N on O's site near the interface of amorphous HfO2 on amorphous InGa3Zn2O8, 1.5 Å into the amorphous InGa3Zn2O8 from interface 1, at a site bonded to 2 Ga + 1 Hf, Fermi level at the VBM of amorphous InGa3Zn2O8, against N2 molecules and O2 molecules; r²SCAN (remark: one site in one model; includes a wider rearrangement of the stack; not converged with the cell's size; its depth differs with its charge; not checked against measurements); defect formation energy in charge state +5 -3.90 eV; defect formation energy in charge state +4 -2.53 eV
monoclinic gallium(III) oxide, Gd replacing Ga, Ga(oct) site, charge state 0, [defect] = 1 × 10²⁰ cm⁻³, directional average; HSE06 (partly with r2SCAN force constants) + T-matrix and Boltzmann transport (remark: the same calculation in r2SCAN missed its lab check); lattice thermal conductivity κ_L at room temperature in the mass-only approximation for defect scattering 14.6 W/(m·K); LTC at room temperature with the defect modelled solely by changes in interatomic force constants 13.6 W/(m·K)
IrSi (iridium monosilicide) (Pnma, #62), Rh in an interstitial position; r²SCAN (remark: not checked against measurements; it pushes an atom of Ir off its site); solution energy of Rh relative to bulk Rh 1.81 eV
Ir(111)/Ru(0001) (coherent interface, interfacial solute: Mn), solute coverage 1 atom per 0.77 nm², 1:1 coincidence cell, 0° rotation, Ru strained 0.5% and 0.5%; GGA-PBEsol (remark: the same calculation in r2SCAN missed its lab check; an idealized interface, with no sites tried inside the Ru; the conductor would break within itself first); solute-induced change in the work of separation per solute atom in the Rice-Wang model, solute on the Ir side after fracture (negative = embrittling) -0.29 eV
SiH2(GeH3)-GeH3 SiGe cluster at the third intermediate of aqueous F⁻ cleavage of its Si-Ge bond, 6 further explicit waters, etchant at 1 mol/L, associative path; at this point: with the bond broken and a new group on the center; B3LYP-D4/C-PCM; d(Si–Ge) for the bond to the leaving group 6.016 Å
polar orthorhombic (Pca21) HfO2 with Gd on 6.25% of the cation sites and compensating vacancies on 1.56% of the O sites, (001) film at -1% biaxial strain, one quasi-random Hf30Gd2O63 cell, uniform polarization reversal through the tetragonal structure; GGA-PBEsol (remark: not checked against measurements; the tetragonal structure is distorted); polarisation switching barrier 67.5 meV per formula unit; ΔE between final and initial polarization states, E_final − E_initial, with dopants kept on their original sites 22.3 meV per formula unit; ferroelectric polarization P_s along c, half of the total reversal 2P_s 52.0 μC/cm2
ordered Hf0.5Zr0.5O2 (Pc, #7), complex formed by Si replacing Hf and interstitial O, polar orthorhombic phase, Hf and Zr in alternate (001) planes, charge -1, spin 1/2, about C1 symmetry, nucleus: Si with 6 O at 1.74 to 2.01 Å, part of the defect, 1.75 Å from the atom with the most spin; HSE (remark: this charge is never the stable one; the isotropic part lacks core polarization); isotropic hyperfine constant a(²⁹Si) 18.9 MHz; axial component b of the ²⁹Si hyperfine tensor (A∥ = a + 2b) -0.96 MHz
Be-doped polar orthorhombic Hf0.5Zr0.5O2 (Pca2₁) with Be on 3.12% of cation sites and charge-compensating vacancies on 1.56% of O sites, epitaxial constraint: polar phase (111), biaxial strain -2%, orientation of lowest energy for this phase, 1 SQS, Zr16Hf15BeO63; r2SCAN+rVV10; mean Bader net atomic charge on beryllium 1.77 e; mean Bader net atomic charge on hafnium 2.72 e; mean Bader net atomic charge on zirconium 2.68 e; mean Bader net atomic charge on oxygen -1.36 e
(101)-oriented alpha-cristobalite SiO2 with a silanol number of 4.9 OH/nm2 (all single silanols), reaction O-H* + B(OMe)3 → O-B(OMe)2* + MeOH (first ligand exchange), 1.63 nm² supercell; RPBE//r2SCAN+rVV10 (remark: not checked against measurements); binding energy of the reactant to the surface (negative if bound) 0.10 eV; ΔE from infinitely separated reactants to infinitely separated products 0.06 eV; reaction energy ΔE_r before product desorption, referenced to the separated reactants 0.41 eV; energy of desorption of the volatile reaction product -0.35 eV
wurtzite gallium(III) nitride (P63mc, #186), complex formed by Cd replacing Ga and Si replacing Ga, ground-state configuration in each charge state; HSEsol (remark: not checked against measurements); algebraically smallest eigenvalue of P_ij, the elastic dipole tensor, in the 0 charge state (positive if the crystal expands) 2.6 eV; middle principal value of the elastic dipole tensor P_ij at q = 0 (positive = expands the crystal) 2.9 eV; highest principal component of the elastic dipole tensor, P_max (charge state 0, positive for expansion of the host) 5.0 eV
5-atom Fe cluster on the bare NiAl(110) surface, lowest-energy structure lying parallel to the surface; r2SCAN+rVV10; closest Fe···Fe contact within the cluster 2.32 Å; shortest bond length to surface Ni 2.32 Å; cluster net charge from Bader analysis -0.27 e; net Hirshfeld spin moment of the cluster 15.9 Bohr magnetons; cluster–support adhesion energy, E_adh (gas-phase cluster fixed in the adsorbed geometry as reference, positive for binding) 10.46 eV
α-Al2O3 (R-3c), C on Al's site next to C on Al's site, charge +3, spin 1/2, about C1 symmetry, nucleus: Al with 5 O at 1.82 to 1.99 Å, 1.99 Å from the atom with the most spin; DD-PBE0 on HSE06 geometries (remark: the isotropic part lacks core polarization); isotropic ²⁷Al HFCC -13.5 MHz; b(²⁷Al) = (A_∥ − A_iso)/2 1.05 MHz